Calculated properties

GaTaO4 (space group Cmmm) by vdW-DF2 → me* 0.55 m_0
PbGe₃O₈ (space group Cmmm) by vdW-DF (remark: doubtful: the gap is so narrow that the bands may be inverted) → me* 0.14 m_0
B₄N₂PAs (space group P3m1), +2.25% shear strain between [11-20] and [0001] by HSE06 hybrid DFT → lowest zone-center optical phonon frequency (negative if imaginary) 135.2 1/cm
HfMoS3Te (space group P3m1) by HSE06+D3(BJ) → average volume per atom 20 A^3/atom